First-principles data

Within DFT (r2SCAN), Na$_2$PbCdCl$_6$ (space group R3) is found to have a lattice parameter a of 6.991 angstrom, a unit-cell parameter c of 18.86 angstrom, a mass per unit volume of 3.610 g/cm^3, an average nearest-neighbor distance of 2.691 angstrom, a d$_{min}$(Na–first shell) of 2.735 angstrom and a d$_{max}$ from Na to its first coordination shell of 2.871 angstrom.

ordered MoS$_{0.5}$Te$_{1.5}$ (space group P$\bar{3}$m1) (biaxial ε$_∥$ = -1%, (0001) plane) was studied in r2SCAN+rVV10, where its lattice parameter a equals 3.410 angstrom, its unit-cell parameter c equals 27.72 angstrom, its mass per unit volume equals 7.219 g/cm^3, its average nearest-neighbor distance equals 2.616 angstrom, its d$_{min}$(S–first shell) equals 2.445 angstrom and its d$_{max}$ from S to its first coordination shell equals 2.445 angstrom.

Within DFT (r2SCAN), NbZr$_2$Zn$_3$ (space group P4/mmm) is found to have a lattice parameter a of 3.413 angstrom, a unit-cell parameter c of 9.036 angstrom, a mass per unit volume of 7.440 g/cm^3, an average nearest-neighbor distance of 2.812 angstrom and a mean Nb–neighbor distance (8 nearest neighbors) of 2.773 angstrom.

Pb$_4$Sn$_2$S$_3$Se$_3$ (space group C2/m) was studied in hybrid DFT (HSE06), where its lattice parameter a equals 18.57 angstrom, its b-axis length equals 4.251 angstrom, its unit-cell parameter c equals 8.540 angstrom, its mass per unit volume equals 7.083 g/cm^3, its average nearest-neighbor distance equals 2.944 angstrom and its conventional unit-cell parameter β equals 103.3 °.

Within DFT (r2SCAN), orthorhombic KNbO$_3$ is found to have a lattice parameter a of 3.966 angstrom, a b-axis length of 5.715 angstrom, a unit-cell parameter c of 5.741 angstrom, a mass per unit volume of 4.594 g/cm^3, an average nearest-neighbor distance of 2.071 angstrom and a d$_{min}$(O–first shell) of 1.873 angstrom. In the lab, it shows a = 4.007 Å (perovskite, on the paper's own axes) and a density of 4.59 g/cm³ (298 K).

Within DFT (r2SCAN), GaTaO$_4$ (space group I4$_1$md) is found to have a lattice parameter a of 6.559 angstrom, a unit-cell parameter c of 6.051 angstrom, a mass per unit volume of 8.028 g/cm^3 and an average nearest-neighbor distance of 1.951 angstrom.

Within DFT (r2SCAN), YZrP$_2$ (space group C2/m) is found to have a lattice parameter a of 6.673 angstrom, a b-axis length of 3.852 angstrom, a unit-cell parameter c of 6.738 angstrom, a mass per unit volume of 4.918 g/cm^3, an average nearest-neighbor distance of 2.707 angstrom and a mean Zr–neighbor distance (6 nearest neighbors) of 2.679 angstrom.

Mg$_2$Cd$_2$HgSeTe$_4$ (space group Cm) was studied in hybrid DFT (HSE06), where its lattice parameter a equals 23.67 angstrom, its b-axis length equals 4.563 angstrom, its unit-cell parameter c equals 6.407 angstrom, its mass per unit volume equals 5.298 g/cm^3, its average nearest-neighbor distance equals 2.733 angstrom and its conventional unit-cell parameter β equals 105.6 °.

AcInF$_6$ (space group R$\bar{3}$m) (external pressure of 8 GPa) was studied in DFT (r2SCAN), where its lattice parameter a equals 7.083 angstrom, its unit-cell parameter c equals 7.283 angstrom, its mass per unit volume equals 7.177 g/cm^3, its average nearest-neighbor distance equals 2.104 angstrom and its mean bond length between the In site and its 6 nearest neighbours equals 2.038 angstrom.

Within r2SCAN+D3(BJ), SiC (space group Cmmm) is found to have a lattice parameter a of 3.790 angstrom, a b-axis length of 9.626 angstrom, a unit-cell parameter c of 3.141 angstrom, a mass per unit volume of 2.324 g/cm^3, an average nearest-neighbor distance of 1.620 angstrom and a d$_{min}$(C–first shell) of 1.370 angstrom. When SiC (4H, P63mc) is measured, the density is 3.208 g/cm³ (288 K).

δ′-Ti$_2$N (biaxial ε$_∥$ = -1%, (001) plane) was studied in DFT (r2SCAN), where its lattice parameter a equals 4.087 angstrom, its unit-cell parameter c equals 8.905 angstrom, its mass per unit volume equals 4.900 g/cm^3, its average nearest-neighbor distance equals 2.051 angstrom, its d$_{min}$(N–first shell) equals 2.051 angstrom and its d$_{max}$ from N to its first coordination shell equals 2.055 angstrom. In the lab, unstrained Ti2N (P42/mnm) shows a density of 4.913 g/cm³ (X-ray density). In the lab, unstrained Ti2N (δ', I41/amd) shows a = 4.144, c = 8.787 Å.

Sc$_3$IrIn$_2$Al$_3$ (space group P$\bar{6}$2m) was studied in DFT (r2SCAN), where its lattice parameter a equals 6.941 angstrom, its unit-cell parameter c equals 4.202 angstrom, its mass per unit volume equals 6.038 g/cm^3 and its average nearest-neighbor distance equals 2.698 angstrom.